r2SCAN predicts that the (2 2 1) face of ZnNi2Sc2 in P4/mbm (spin-restricted) has an electron work function of 3.37 eV.
r2SCAN gives the (0 0 1) face of Ta2Zr2C3 in C2/m an electron work function of 3.90 eV.
r2SCAN predicts that the (1 1 0) face of PaBa2O4 in Pbam has an electron work function of 2.59 eV.
r²SCAN+rVV10 predicts that the (10-11) face of W7Ti in R-3m has an electron work function of 3.95 eV.
r2SCAN gives the (0 0 1) face of AuTa2 in Fmmm an electron work function of 4.04 eV.
r2SCAN gives the (123) surface of Pd5Al6 in Immm an electron work function of 4.77 eV.
r2SCAN predicts that the (10-17) face of ζ-Ti4N3 has an electron work function of 3.36 eV.
r2SCAN gives the (0001) surface of SmNbB4 in P6/mmm an electron work function of 3.17 eV.
r2SCAN predicts that the (1 0 5) face of La2BaO2 in I4/mmm has an electron work function of 2.46 eV.
PBEsol gives the (10-13) surface of La3Bi2Se in P-3m1 an electron work function of 3.22 eV.
r2SCAN gives the (11-20) surface of Li3ScIn4 in R-3m an electron work function of 3.86 eV.
r2SCAN gives the (0 1 0) face of HfSb in Cmcm an electron work function of 4.53 eV.
r2SCAN predicts that the (0 1 2) face of Zr2HfC2 in Fddd has an electron work function of 3.14 eV.
r2SCAN gives the (1 1 0) face of antiperovskite TlSc3C an electron work function of 2.43 eV.
r2SCAN gives the (0 4 1) face of SnHf2Sc in Cmcm an electron work function of 3.95 eV.
r2SCAN predicts that the (1 0 3) face of ThCr2Si2-type Ir2YSi2 has an electron work function of 4.33 eV.
r²SCAN+rVV10 gives the (1 0 3) face of NbThC2 in Pnma an electron work function of 3.07 eV.
r2SCAN gives the (010) surface of Sc3ReO in Cmcm an electron work function of 3.42 eV.
r2SCAN predicts that the (1 0 0) face of Al2Zr3N in P4_132 has an electron work function of 3.44 eV.
r²SCAN+rVV10 gives the (201) surface of Pd2Au3In3 in Pbam an electron work function of 4.71 eV.
r2SCAN gives the (1 0 0) face of Rh6Mg5Ge in Immm an electron work function of 4.30 eV.
r2SCAN gives the (10-14) face of TaYC2 in R-3m an electron work function of 3.70 eV.
r²SCAN+rVV10 predicts that the (103) surface of SmNi2Sb2 in P4/nmm (no spin) has an electron work function of 4.24 eV.
r²SCAN+rVV10 predicts that the (1 1 2) face of Sn2Ag2Ba in I4/mmm has an electron work function of 3.96 eV.